gas-phase reaction AlH2(NCO) → AlH2 + NCO by a collision-limit estimate on ωB97M(2)//PBE0-D3(BJ) (remark: not checked against measurements) -> upper bound on log10(k∞/s⁻¹) at 200 °C -39.8, upper bound on log10(k∞/s⁻¹) at 300 °C -29.7, upper bound on log10(k∞/s⁻¹) at 400 °C -22.6
the gas-phase reaction MoO2 → MoO + O by a collision-limit estimate on r²SCAN-D4//PBE0-D3(BJ) (remark: not checked against measurements) -> upper bound on log10(k∞/s⁻¹) at 200 °C -54.2, upper bound on log10(k∞/s⁻¹) at 300 °C -41.8, upper bound on log10(k∞/s⁻¹) at 400 °C -33.1
gas-phase reaction HfF3Cl → HfF2Cl + F by a collision-limit estimate on ωB97M(2)//PBE0-D3(BJ) (remark: not checked against measurements) -> upper bound on log10(k∞/s⁻¹) at 200 °C -55.2, upper bound on log10(k∞/s⁻¹) at 300 °C -42.6, upper bound on log10(k∞/s⁻¹) at 400 °C -33.7
gas-phase reaction [ZnMe(OH)]2 → 2 ZnMe(OH) by a collision-limit estimate on ωB97M(2)//PBE0-D3(BJ) (remark: not checked against measurements) -> upper bound on log10(k∞/s⁻¹) at 200 °C 2.5, upper bound on log10(k∞/s⁻¹) at 300 °C 5.2, upper bound on log10(k∞/s⁻¹) at 400 °C 7.1
the gas-phase reaction LaCl3(SMe2) → LaCl3 + Me2S by a collision-limit estimate on PBE0-D3(BJ) (remark: not checked against measurements) -> upper bound on log10(k∞/s⁻¹) at 200 °C 6.7, upper bound on log10(k∞/s⁻¹) at 300 °C 8.7, upper bound on log10(k∞/s⁻¹) at 400 °C 10.1
gas-phase reaction IrCp(C2H4)(CO) → IrCp(CO) + C2H4 by a collision-limit estimate on CCSD(T)//PBE0-D3(BJ) (remark: not checked against measurements; a ground state's spin is unsure) -> upper bound on log10(k∞/s⁻¹) at 200 °C -9.3, upper bound on log10(k∞/s⁻¹) at 300 °C -4.3, upper bound on log10(k∞/s⁻¹) at 400 °C -0.9
gas-phase reaction GeH3Cl → GeH3 + Cl by a collision-limit estimate on CCSD(T)//PBE0-D3(BJ) (remark: not checked against measurements) -> upper bound on log10(k∞/s⁻¹) at 200 °C -26.9, upper bound on log10(k∞/s⁻¹) at 300 °C -19.3, upper bound on log10(k∞/s⁻¹) at 400 °C -14.0
gas-phase reaction Ga(NH2)(NMe2)2 → Ga(NMe2)2 + NH2 by a collision-limit estimate on r²SCAN-D4//PBE0-D3(BJ) (remark: not checked against measurements) -> upper bound on log10(k∞/s⁻¹) at 200 °C -19.1, upper bound on log10(k∞/s⁻¹) at 300 °C -12.6, upper bound on log10(k∞/s⁻¹) at 400 °C -8.0